cubic yttrium oxide, point defect H_i, q = -1, point group C3 / RPBE at r2SCAN's lattice / mean H–Y distance (defect H to 4 Y neighbours): 2.304 Å